Computed values

When the carbon–titanium complex (C_O–Ti_Hf) in monoclinic hafnium(IV) oxide is calculated with HSE (remark: some electrons of C_O–Ti_Hf(-3) may be the host's own), the binding energy of the complex (positive if bound) for E_F at the CBM is -0.95 eV.
We ran r²SCAN on the magnesium–nitrogen complex (Mg_Zn–N_O) in indium gallium zinc oxide in #10 (ordered alloy structure) (remark: Mg_Zn–N_O(+5) has rearranged away from the named sites; Mg_Zn–N_O(+5) may not be converged; N_O(+5) may not be converged) and found that its binding energy of the complex (positive if bound) for Mg_Zn⁰ + N_O⁵⁺ → (Mg_Zn-N_O)⁵⁺ is -0.79 eV.
We ran HSE on the calcium–silicon complex (Ca_Ga–Si_Ga) in gallium mononitride and found that its binding energy of the complex (positive if bound) for Ca_Ga⁰ + Si_Ga⁺ → (Ca_Ga-Si_Ga)⁺ is 0.38 eV and its binding energy of the complex (positive if bound) for Ca_Ga⁻ + Si_Ga⁺ → (Ca_Ga-Si_Ga)⁰ is 0.66 eV.
We ran HSE on the fluorine–zirconium complex (F_O–Zr_Ga) in monoclinic gallium sesquioxide and found that its binding energy of the complex (positive if bound) for F_O⁺ + Zr_Ga⁺ → (F_O-Zr_Ga)²⁺ is -0.60 eV.
We ran PBE0 on interstitial O next to interstitial O in alpha-quartz SiO2 in P3221 and found that its binding energy of the complex (positive if bound) for Oᵢ⁰ + Oᵢ⁺ → (Oᵢ-Oᵢ)⁺ is 1.67 eV, its binding energy of the complex (positive if bound) for Oᵢ⁰ + Oᵢ⁰ → (Oᵢ-Oᵢ)⁰ is 1.99 eV, its binding energy of the complex (positive if bound) for Oᵢ⁻ + Oᵢ⁰ → (Oᵢ-Oᵢ)⁻ is 1.88 eV and its binding energy of the complex (positive if bound) for Oᵢ⁻ + Oᵢ⁻ → (Oᵢ-Oᵢ)²⁻ is 0.78 eV.
We ran HSE on Ge on Zr's site next to a vacancy of O in monoclinic ZrO2 in P21/c and found that its binding energy of the complex (positive if bound) for Fermi level at the host's own trapped hole's level is 0.41 eV, its binding energy of the complex (positive if bound) for E_F at midgap is 0.82 eV, its binding energy of the complex (positive if bound) for E_F at the CBM is 0.82 eV and its binding energy of the complex (positive if bound) for neutral pair from neutral constituents is 2.39 eV.
When the carbon–vacancy complex (C_Al–V_O) in alpha-aluminum(III) oxide is calculated with HSE (remark: C_Al–v_O(-4) can rearrange into a lower defect; C_Al–v_O(-4) may not be converged; C_Al–v_O can rearrange into a lower defect; the host may rearrange around C_Al–v_O(-4); the host may rearrange around C_Al(-3)), the binding energy of the complex (positive if bound) for E_F at the CBM is 1.93 eV.
We ran HSE on the carbon–copper complex (C_Si–Cuᵢ) in elemental silicon (remark: the host may rearrange around C_Si–Cu_i(-1)) and found that its binding energy of the complex (positive if bound) for E_F at the CBM is 0.23 eV.